Computed values

[r2SCAN+rVV10] layered hexagonal (held flat) GaN with Ca on 16.7% of the cation sites and Ti on 16.7% of the cation sites, clamped to the wurtzite phase's (0001) plane at 0% biaxial strain, one quasi-random Ga32Ca8Ti8N48 cell: volume per cation site = 23.06 Å³, c/a ratio = 1.483, mean in-plane stress (positive if tensile) = -18.1 GPa
[r2SCAN+rVV10] polar orthorhombic HfO2 (space group 29) with cation-site La at 12.5% and compensating O vacancies on 3.12% of the O sublattice, εxx = εyy = +2% referred to the polar phase's (001) plane, this phase's own lowest-energy orientation, one SQS realization, Hf28La4O62: volume per cation site = 35.19 Å³, mean in-plane stress (positive if tensile) = 4.6 GPa
[r2SCAN+rVV10] zinc blende AlN with Sb on 4.17% of the cation sites, stress-free, one quasi-random Al46Sb2N48 cell: volume per cation site = 21.22 Å³
[r2SCAN+rVV10] lithium and niobium co-doped GaN, hexagonal BN-like polymorph with planarity enforced, 4.17% and 4.17% of cation sites respectively, stress-free, Ga44Li2Nb2N48 SQS supercell, one configuration: volume per cation site = 22.34 Å³, c/a ratio = 1.421
[r2SCAN+rVV10] polar orthorhombic Hf0.5Zr0.5O2 (space group 29) with cation-site Eu at 6.25% and compensating O vacancies on 1.56% of the O sublattice, σ = 0, Hf15Zr15Eu2O63 SQS (one configuration), homogeneous P reversal through P4_2/nmc (remark: the tetragonal structure is distorted; 4f levels left out): volume per cation site (at the transition state) = 34.00 Å³, theoretical band gap (at the transition state) = 4.12 eV
[r2SCAN+rVV10] wurtzite AlN with Mg on 8.33% of the cation sites and Zr on 8.33% of the cation sites, (0001) film at +3% biaxial strain, one quasi-random Al40Mg4Zr4N48 cell, lowest unconstrained path found for polarization reversal in 48 formula units: volume per cation site (at the transition state) = 22.49 Å³, c/a ratio (at the transition state) = 1.486, theoretical band gap (at the transition state) = 2.60 eV
[r2SCAN+rVV10] Zn/W co-substituted Pca2₁ ZrO2 (Zn on 3.12% of cation sites, W on 3.12% of cation sites), zero stress, single Zr30ZnWO64 SQS, lowest-energy unconstrained switching path found, 32 f.u. reversed: volume per cation site (at the transition state) = 34.00 Å³, theoretical band gap (at the transition state) = 3.42 eV
[r2SCAN+rVV10] polar orthorhombic (Pca21) Hf0.25Zr0.75O2 with La on 12.5% of the cation sites and compensating vacancies on 3.12% of the O sites, stress-free, one quasi-random Zr21Hf7La4O62 cell (remark: the polar phase is strongly distorted): volume per cation site = 35.02 Å³, mean polar displacement of the anions from their fluorite sites = 0.179 Å